Computed values

With r²SCAN, we obtain for PtNbSi (P6̄2m) an unscreened Drude plasma energy of 2.61 eV, a lowest principal unscreened plasma frequency of 2.49 eV, a lowest plasmon energy of 21.21 eV, a fraction of incident sunlight absorbed by an opaque specimen of 47 %, a luminous transmittance T_lum for a 10 nm thin film of 22 % and an energy width ΔE of the hyperbolic window of 0.00 eV.

Calculations on Zr3NiSb7 (Pnma) with r²SCAN yield an unscreened Drude plasma energy of 2.04 eV, a lowest principal unscreened plasma frequency of 0.82 eV, a lowest plasmon energy of 16.95 eV, a fraction of incident sunlight absorbed by an opaque specimen of 44 %, a luminous transmittance T_lum for a 10 nm thin film of 18 % and an energy width ΔE of the hyperbolic window of 0.00 eV.

Calculations on Fe₂LaSi (R3̄m) with r²SCAN yield an unscreened Drude plasma energy of 3.58 eV, a lowest principal unscreened plasma frequency of 1.17 eV, a lowest plasmon energy of 13.85 eV, a LSPR quality factor −ε′/ε″ (λ = 633 nm) of 0.03, a fraction of incident sunlight absorbed by an opaque specimen of 45 % and a luminous transmittance T_lum for a 10 nm thin film of 22 %.

Calculations on BiLa₇Br₁₂ (R3̄m) with r²SCAN+rVV10 yield an unscreened Drude plasma energy of 1.95 eV, a lowest plasmon energy of 15.47 eV, a fraction of incident sunlight absorbed by an opaque specimen of 74 %, a luminous transmittance T_lum for a 10 nm thin film of 76 %, an energy width ΔE of the hyperbolic window of 0.00 eV and a mean interband ε″ (800–2500 nm) of 7.3.